Computed values

When the reaction SiH3Cl(g) → SiH3* + Cl* (dissociative adsorption) at neighbouring atoms of two dimers in one row (bare Si and bare Si) on otherwise H-terminated Si(001)-(2×1) (A = 2.36 nm² per surface cell) is calculated with transition-state theory on HSE06-D3(BJ)//r2SCAN+rVV10 (remark: r2SCAN+rVV10 missed its lab check on barriers), the log10 k_ads→TS (k in s⁻¹) at 800 °C is 11.0 and the log10 k_ads→TS (k in s⁻¹) at 1000 °C is 11.1. When the reaction Zr(CH3)2* + F* + CH4(g) → Zr(CH3)3* + HF(g) at a top Zr atom (originally bonded to 6 F) on β-ZrF4 (100) facet (surface area of 1.54 nm² per cell) is calculated with RPBE//r2SCAN+rVV10 (remark: not checked against measurements), the ligand uptake energy (negative = exothermic) is 3.21 eV. When Ni(tmeda)Cl2 adsorbed on Ni/Si-terminated NiSi(111) precovered with 2.6 Si per nm² (1.54 nm² cell, tmeda: tetramethylethylenediamine) is calculated with r2SCAN+rVV10//rev-vdW-DF2 (remark: the same calculation in rev-vdW-DF2 missed its lab check on clean surfaces; an adsorbed state may be short-lived; it may split as it lands; may be bound too weakly, as this method favours another spin), the change in adsorption energy relative to the clean surface (positive = weaker binding) is 0.64 eV. When ordinary Al–O bond in the vicinity of the interface of amorphous Al2O3 on amorphous InGa3Zn2O8 (0.8 Å into the amorphous Al2O3 from interface 2, total charge 0, reaction: Al-O + H2 → Al-H + H-O) is calculated with r2SCAN + harmonic transition-state theory (remark: one path at one site in one model; only H's modes are counted, with one too many at the saddle; no tunnelling; not checked against measurements), the H/D KIE for the forward step at 125 °C is 1.5, the H/D KIE for the forward step at 400 °C is 1.4, the kr,H/kr,D at 125 °C is 1.5 and the kr,H/kr,D at 400 °C is 1.2. When the cleavage of the Si-N bond in Si(NHSiH3)2(OH)-NHSiH3 (Si3N4 cluster model) by aqueous HF in the presence of H3PO4 (3 additional explicit water molecules, 1 M preassociated etchant, associative pathway) is calculated with ωB97M-V/SMD//B3LYP-D4 (remark: this method missed its lab check), the electronic energy ΔE of the prereaction complex referenced to the free reactants is -33.5 kJ mol⁻¹, the electronic energy change from the separated reactants to the first transition state (forming the Si-O bond) is -27.3 kJ mol⁻¹, the electronic energy of adduct IM1 with respect to the separated reactants is -63.3 kJ mol⁻¹, the electronic energy of the hydrogen-transfer transition state (TS2) referenced to the infinitely separated reactants is -49.6 kJ mol⁻¹, the electronic energy change on forming the second intermediate (an adduct) from the isolated reactants is -73.1 kJ mol⁻¹ and the electronic energy of the third transition state relative to the separated reactants (Si-F forms and 2 H transfers) is -54.7 kJ/mol. We ran B3LYP-D4/C-PCM with no outer waters on the [MoO(OH)3(H2O)] species in an aqueous medium (distorted trigonal bipyramidal, doublet) and found that its O-H bond distance (most positive H) is 0.973 Å, its zero-point energy is 178.0 kJ mol⁻¹ and its CN(Mo) is 5. When bis(ethylbenzene)molybdenum adsorbed on a full inhibitor layer of acetylacetone (enol) (bound by Hacac + NH2* → C5H7O2* + NH3; 3.4 per nm²), less one molecule per cell, on amorphous Si3N4, surface groups: 4.3 NH2/nm² + 4.3 NH/nm² (A = 1.16 nm² per cell) is calculated with r2SCAN+rVV10 (remark: crowded by its periodic images; one patch of a glass that a learned potential made; the slab has a lower form), the d(H_mol···O_inh), shortest is 2.46 Å, the Δz of the precursor's Mo from the undisturbed layer's top heavy atom, positive above it is 2.0 Å and the net QTAIM (Bader) charge of the adsorbed species is 0.01 e. When hydrogen abstraction from CH3OH* by acac*, yielding CH3O* and Hacac*, on Pt(111) (Hacac: acetylacetone (enol), acac: acetylacetonate) is calculated with r2SCAN+rVV10//rev-vdW-DF2 (remark: not checked against measurements), the energy change of the surface reaction, each species adsorbed on its own is 0.09 eV. When the gas-phase dissociative electron attachment e⁻ + SiH(NMe2) → SiH + NMe2⁻ is calculated with ωB97M-V//ωB97X-D3(BJ) (remark: not checked against measurements), the thermodynamic threshold (T = 0 K) is 3.63 eV. When Al_Ti in the TiN(001)/a-SiO2/TiN(001) stack with 1.7 excess O per nm² (at interface 1, in the electrode monolayer next to the oxide, with 5 N–defect bonds, 8.6×10¹³ cm⁻²) is calculated with DFT (PBEsol) (remark: one site in one model), the Q_Bader(Al) is 2.44 e. We ran r2SCAN-D4//PBE0-D3(BJ) on the gas-phase reaction ZnMe(vinyl) → ZnHMe + C2H2 (remark: not checked against measurements) and found that its enthalpy of reaction at 298 K is 171.8 kJ mol⁻¹. When a complex of a missing O atom and a Ge dopant on a Zr site in baddeleyite (O2Zr) (charge -2, on the O site with 3 Zr at 2.05 to 2.16 Å, atom: O with 1 Ge at 1.96 Å and 2 Zr at 2.02 to 2.14 Å, 2.0 Å from the defect) is calculated with HSE06 ΔSCF on r2SCAN geometries (remark: such values missed their lab check), the O 1s BE shift referenced to the same crystallographic site in the pristine host is -0.60 eV and the O 1s BE shift referenced to the mean over O sites in the pristine host is -0.85 eV. We ran RPBE//rev-vdW-DF2 on the reaction Zn(C2H5)(hfac)* → Zn(hfac)* + C2H5* on Ir(111) (hfac: hexafluoroacetylacetonate) (remark: the reactant is unbound in this method, so this means little) and found that its forward barrier Ea,fwd, referenced to the adsorbed reactant is 0.12 eV. When the reactant complex of the gas-phase abstraction WF5 + H → WF4 + HF (singlet) is calculated with ωB97X-D3(BJ), the r_W–F (bond cleaved in the reaction) is 1.84 Å, the Mayer bond order of the reaction's scissile W–F bond is 1.08, the d(H–F) for the bond formed by the reaction is 2.24 Å and the H-F Mayer bond order (bond formed by the reaction) is 0.00. We ran transition-state theory on RPBE//r2SCAN+rVV10 on the reaction SiH4(g) → SiH3* + H* (dissociative adsorption) at two neighbouring atoms of a step's edge (bare C and bare C) on otherwise hydrogen-terminated 4H-SiC(0001) surface with steps one bilayer high (A = 2.62 nm² per surface cell) (remark: r2SCAN+rVV10 missed its lab check on barriers; a spin crossing wasn't calculated; its electronic state is in doubt) and found that its log10 of the gas-surface reaction rate in s⁻¹ per free site at a reactant gas pressure of 1 Torr and 1100 °C is 2.6, its log10 of the gas-surface reaction rate in s⁻¹ per free site at a reactant gas pressure of 1 Torr and 1350 °C is 3.0 and its log10 of the gas-surface reaction rate in s⁻¹ per free site at a reactant gas pressure of 1 Torr and 1600 °C is 3.3. We ran DFT (PBEsol) on cerium-substituted P21/c HfO2 (6.25% of cation sites) with the dopants filling adjacent cation planes in turn, the planes stacked along the polar phase's b axis (fully relaxed Hf30Ce2O64 supercell) (remark: not checked against measurements) and found that its E − E_Pca2_1 is -46.2 meV per formula unit. When SiICH3* on Si-terminated PtSi(011) (setting with b < a < c) is calculated with rev-vdW-DF2 (remark: this method missed its lab check), the formation energy ΔEf with respect to gaseous CH4, SiH4, HI and H2 is -1.40 eV. We ran r2SCAN+rVV10 on N-site CH3 substitutional in a freestanding hexagonal BN sheet (remark: the carrier is lower when delocalised; one charge is never the lowest in HSE06 (negative U); the conduction band edge is a weakly bound state; such values missed their lab check) and found that its E_CBM - E(+2/+1) is 6.69 eV. When RuCl2(OH) → RuCl(OH) + Cl (gas phase) is calculated with r2SCAN-D4//ωB97X-D3(BJ) (remark: not checked against measurements; a ground state's spin is unsure), the bond dissociation energy at 0 K is 3.02 eV. We ran LAK + defect scattering theory on Si on the Ni site in Ni3Si (No. 221) (remark: not checked against measurements; may not be converged with the cell's size) and found that its residual resistivity increase per at.% of defects, dilute limit is 43.4 μΩ cm per at.%. When SiBr3(ads) → SiBr2(ads) + Br(ads) on the Mo(111) surface is calculated with harmonic transition-state theory on rev-vdW-DF2 (remark: this method missed its lab check on barriers), the 200 °C forward rate constant, log10(k/s⁻¹) is 11.4, the 300 °C forward rate constant, log10(k/s⁻¹) is 11.6, the 400 °C forward rate constant, log10(k/s⁻¹) is 11.8 and the base-10 logarithm of the per-site reverse rate constant in s⁻¹ at 300 °C and unit coverages is 2.2. We ran scalar-relativistic LDA on a system of two uncharged Mn atoms in free space (collision: head-on, energy: CM frame, electronic state: lowest found) (remark: not checked against measurements) and found that its internuclear separation at closest approach for E = 1 eV is 1.377 Å, its internuclear separation at closest approach for E = 3 eV is 1.322 Å, its internuclear separation at closest approach for E = 10 eV is 1.214 Å, its internuclear separation at closest approach for E = 30 eV is 1.073 Å, its internuclear separation at closest approach for E = 100 eV is 0.878 Å and its internuclear separation at closest approach for E = 300 eV is 0.689 Å. When dicarbonyl(cyclopentadienyl)(ethyl)ruthenium adsorbed on amorphous Ta2O5 with 4.7 OH per nm² (1.27 nm² cell) is calculated with transition-state theory on optB88-vdW//r2SCAN+rVV10 (remark: not checked against measurements; one patch of a glass that a learned potential made; the slab has a lower form), the Arrhenius Ea for molecular desorption at 250 °C is 1.20 eV, the log10 of the rate coefficient for molecular desorption in s⁻¹ at 150 °C is 4.1, the log10 of the rate coefficient for molecular desorption in s⁻¹ at 250 °C is 6.8, the log10 of the rate coefficient for molecular desorption in s⁻¹ at 350 °C is 8.7 and the log10 of the rate coefficient for molecular desorption in s⁻¹ at 450 °C is 10.0. We ran r2SCAN ΔSCF on r2SCAN+rVV10 geometries on a surface Mg atom (bonded to 5 O, and to F of the adsorbate; 1.1 Å below the adsorbate-free surface's top heavy atom; one of 3 alike) beside reacted HF (split into F (on Mg) and H2O (with OH from the slab, with no bond to the surface)) on hydroxylated MgO(111) (13.1 bridging OH/nm²) (areal coverage of 1.09 per square nanometer) (remark: its lab check passed, but had no case like this; other products may be lower) and found that its ΔEB(Mg 2p3/2) relative to the substrate line is 0.30 eV, its Mg 2p3/2 CLS in the initial-state approximation, relative to the substrate peak is 0.07 eV and its screening component of the substrate-referenced magnesium 2p3/2 binding-energy shift is 0.23 eV. When interstitial H in amorphous In-Ga-Zn oxide (In:Ga:Zn = 10:1:1) (177-atom sample no. 3) is calculated with HISS (remark: a learned potential made the glass; the activation energy is too high, to judge by measurements), the macroscopic migration barrier, highest saddle on the easiest long-range path minus deepest-site energy, q = +1 is 1.40 eV. When gaseous ZnEt2(PMe3) (name: diethyl(trimethylphosphine)zinc) is calculated with PBE0-D3(BJ)//ωB97X-D3(BJ) (remark: not checked against measurements; the ion is at best metastable; a dipole-bound anion wouldn't show in this basis), the adiabatic EA (anion relaxes to weakly associated fragments) is -0.55 eV. When L10 PdZn (P4/mmm) is calculated with r2SCAN meta-GGA (remark: not checked against measurements), the Pd s-state weight in the summed PDOS at EF is 20 %, the Pd-p fraction of the projected DOS at the Fermi energy is 15 %, the Pd d-state weight in the summed PDOS at EF is 31 %, the Zn s-state weight in the summed PDOS at EF is 14 %, the Zn-p fraction of the projected DOS at the Fermi energy is 18 % and the Zn d-state weight in the summed PDOS at EF is 2 %. We ran harmonic transition-state theory on r2SCAN+rVV10//rev-vdW-DF2 on the reaction acac* → CH3C(O)CC(CH3)O* + H* on Al/Ni-terminated NiAl(110) (acac: acetylacetonate) (remark: the same calculation in rev-vdW-DF2 missed its lab check on barriers) and found that its 200 °C forward rate constant, log10(k/s⁻¹) is 7.8, its 300 °C forward rate constant, log10(k/s⁻¹) is 8.5, its 400 °C forward rate constant, log10(k/s⁻¹) is 9.1 and its base-10 logarithm of the per-site reverse rate constant in s⁻¹ at 300 °C and unit coverages is 6.7. We ran ωB97M(2)//PBE0-D3(BJ) on the gas-phase reaction MoO2(iPr-amd)2 → MoO2(iPr-amd) + iPr-amd (iPr-amd: N,N'-diisopropylacetamidinato) (remark: not checked against measurements) and found that its ΔH_diss(298 K) of the bond is 307.7 kJ mol⁻¹. When the gas-phase dissociative ionization e⁻ + Se(OH)(OMe) → Se(OMe) + OH⁺ + 2 e⁻ is calculated with B2GP-PLYP-D3(BJ)//ωB97X-D3(BJ) (remark: not checked against measurements), the thermodynamic threshold (T = 0 K) is 15.73 eV. We ran r2SCAN with semicore states on a Zn atom (bonded to 5 O at 1.94 to 2.39 Å) in In-Ga-Zn oxide (amorphous, 3:1:2 metal atomic ratio) (quenched, defect-free, sample ID 1) (remark: such values missed their lab check; a learned potential made the glass) and found that its ⁶⁷Zn NMR quadrupolar coupling parameter C_Q is -15.2 MHz. We ran LAK on a stack of amorphous Al2O3 between TaN(001) electrodes with 4.8 more O per nm² (interface 2) (remark: one small model of the interface; the same calculation in HSE06 failed its lab check on electron barriers) and found that its energy separation of the Fermi level above the oxide valence band maximum is 2.72 eV.